Calculated properties

We ran rev-vdW-DF2 on CaAs2S4 in R-3m (remark: without LO-TO splitting) and found that its top optical phonon is 314 cm⁻¹. We ran TM on InAl3P3As in Pmm2 ((001) in-plane biaxial strain of -0.75%) and found that its theoretical band gap is 1.28 eV.